Calculated properties

- Rb4OCl2 (I-42d): r2SCAN+rVV10 volumetric mass density 3.52 g/cc, E_compound − E_competing phases 37 meV atom⁻¹, atomisation energy per atom 3.01 eV/atom
- dicopper sulfide (Cu2S) (P43212): r2SCAN+rVV10 shear modulus 33 GPa, Young's modulus 90 GPa
- Na4Cu3FeO8 (C2/m): r2SCAN+U shear modulus 50 GPa, Young's modulus 126 GPa
- jacobsite (manganous ferrite), gap: HSE06, wavelength: 264, period: 106, width: 32, height: 160: r2SCAN+U with the gap of HSE06, with independent particles film refractive index at 264 nm 1.89, k_film(264 nm) 1.22